First-principles data

| Compound | Case | Method | Remark | Mean energy of the lowest minority-spin Nb d level in the conduction band (above the valence band edge) [eV] | Bottom of the lowest minority-spin Nb d level in the conduction band (above the valence band edge) [eV] | Top of the lowest minority-spin Nb d level in the conduction band (above the valence band edge) [eV] | Filling of the lowest minority-spin Nb d level in the conduction band [%] | Share on Nb of the lowest minority-spin Nb d level in the conduction band [%] |
|---|---|---|---|---|---|---|---|---|
| InGaZnO4 (R3m) with Nb on 11.1% of the In sites (1.4×10²¹ cm⁻³) | crystal with Ga and Zn in separate layers, periodic array of neutral dopants, at the undoped r2SCAN lattice, site symmetry m, no spin-orbit coupling | DFT (r2SCAN) | not checked against measurements; another form is close in energy, and other methods may prefer it | 3.63 | 3.50 | 3.80 | 0.0 | 66 |